Q: What does r2SCAN+rVV10 give for the 2D heterostructure cadmium bromide/bismuth oxybromide?
A: The binding energy is 9.98 meV/Å², the spacing is 3.49 Å and the interface dipole is -0.0191 eV.

Task: estimate the r2SCAN+rVV10 result for the 2D heterostructure tungsten disulfide/WSeTe.
Answer: binding energy 17.9 meV/Å², spacing 3.72 Å and interface dipole 0.0863 eV